DFT results

Within PET-OMat-S (machine-learned potential), CrBr₂ in #12 (remark: not the ground state; doubtful: it includes the strain energy of another functional's geometry) is found to have a relative energy vs. the P42/mnm polymorph of -24.49 meV/atom.

Within GGA-PBE, wurtzite ZnO in #186 is found to have a relative energy vs. the P42/mnm polymorph of -23.08 meV/atom.

rock-salt BeO was studied in GGA-PBE, where its relative energy vs. the P42/mnm polymorph equals 468.8 meV/atom.

Within PET-OMAD-S (machine-learned potential), hcp Ta is found to have a relative energy vs. the P42/mnm polymorph of 239.6 meV/atom.